Simulation summary

Ca4PtGa12 in Im-3m by a learned potential, Reuss's bound at 300 K, on a structure that the potential relaxed and DFT didn't → MLFF Reuss bound on the bulk modulus at room temperature 57.7 GPa
V3WS6 in P6322 by r2SCAN+rVV10 → atomic volume 16.4 Å³/atom
Ti2O2N in C2/c, monoclinic by r2SCAN, for the best-conducting or the mean polarisation → energy of the lowest-lying plasmon mode for the most conducting or the mean polarization 1.93 eV
Au4Be3 in I4/mmm, spin-orbit: if heavy by Eliashberg theory (on r2SCAN's linear response, with PBEsol's spin-orbit correction) → isotropic Eliashberg Tc 0.6 K, anisotropic Eliashberg Tc (r2SCAN, with any spin-orbit correction) 0.6 K, electron-phonon coupling parameter λel-ph 0.47, ω_log (r2SCAN, with any SOC correction) 12.0 meV, linear specific heat coefficient γel (r2SCAN, incl. any SOC correction) 5.13 mJ/(mol K²), defect-free London length λL calculated with r2SCAN, including the spin-orbit correction if any 36 nm
La4Ir6O19 in I23 by r2SCAN, Reuss's bound at 300 K → BR (300 K, r2SCAN) 130.2 GPa
LiGeTe2 in R-3m, rhombohedral, spin-orbit: if heavy by Eliashberg theory (on r2SCAN's linear response, with PBEsol's spin-orbit correction) → ξ0 (clean limit, r2SCAN + any SOC correction) 971 nm, λ⟨ω²⟩ (r2SCAN, with any SOC correction) 77 meV²
CuCsO in P2_1/c, monoclinic by r2SCAN+U → formation energy -1.11 eV atom⁻¹
Zr4PtN3 in P6_3/mmc, hexagonal by DFT (r2SCAN) → formation energy -1.63 eV atom⁻¹
MgSb2Te2Se2 in R-3m, rhombohedral by r2SCAN+rVV10 → magnetic moment 0.00 μB per atom
antiperovskite BiCa3N by Boltzmann equation in r2SCAN → Wigner coherence term as a fraction of the total lattice thermal conductivity at room temperature (r2SCAN, Boltzmann transport) 5.35 %, max-to-min anisotropy ratio of the phonon thermal conductivity at room temperature from r²SCAN BTE calculations 1.00, lowest directional κL at room temperature (r2SCAN, phonon BTE) 5.12 W/(m K), average frequency-normalised phonon linewidth at room temperature (Boltzmann transport, r2SCAN) 2.07 %, κl,avg (300 K, phonon BTE, r2SCAN) 5.12 W/(m K)
PtNiS2Cl2 in P-3m1, trigonal by r2SCAN+rVV10 (remark: the magnetic order is undecided) → largest atomic magnetic moment 1.59 Bohr magnetons, μ0M 0.20 T, energy of the lowest non-ferromagnetic order relative to the ferromagnetic state 0.0 meV per magnetic atom
Ta2MoCo20B6 in Fm-3m by DFT (r2SCAN) → D_calc 9.77 g/cm^3, energy above the convex hull of competing phases 42 meV per atom, crystal binding energy relative to isolated atoms 5.47 eV atom⁻¹, D(EF) 0.78 per eV per atom
ordered Ga0.5Al0.5Ge0.5Si0.5As in P3m1, trigonal by DFT (r2SCAN) → r2SCAN phonon thermal conductivity in the a direction at room temperature from Boltzmann transport theory 49.82 W/(m K), κL along b at room temperature (r2SCAN, phonon BTE) 49.82 W/(m K), κph ∥ c (300 K, BTE, r2SCAN) 31.82 W/(m K), Λ50 at room temperature (phonon BTE, r2SCAN) 275.5 nm, average LTC at room temperature excluding isotope scattering, from r2SCAN Boltzmann transport calculations 46.95 W/(m K), fractional four-phonon contribution to the inverse lifetime of heat-carrying phonons at room temperature from Boltzmann transport theory at the r2SCAN level 9.2 %
InGaAsP in R3m by Boltzmann equation in r2SCAN+rVV10 → Wigner coherence term as a fraction of the total lattice thermal conductivity at room temperature (r2SCAN, Boltzmann transport) 0.00 %, max-to-min anisotropy ratio of the phonon thermal conductivity at room temperature from r²SCAN BTE calculations 1.11, lowest directional κL at room temperature (r2SCAN, phonon BTE) 20.34 W/(m K), average frequency-normalised phonon linewidth at room temperature (Boltzmann transport, r2SCAN) 1.00 %, mean phonon thermal conductivity κph at room temperature calculated using r2SCAN with van der Waals corrections 21.83 W/(m K)
Mo2Zn3Ga in P63/mmc, (20-21) surface by DFT (r2SCAN) → surface energy per unit area 1.90 J/m^2
TiZr2S3Cl3 in Pmmn, orthorhombic, wavelength: 633, thickness: 10 by r2SCAN+rVV10 → CIE a* 20, CIELAB b* -2, chroma in the L*a*b* color space 20, total solar absorptance of a smooth, flat surface 63 %, light transmittance τv of a layer of thickness 10 nm under daylight illumination 82 %, hyperbolic bandwidth 1.72 eV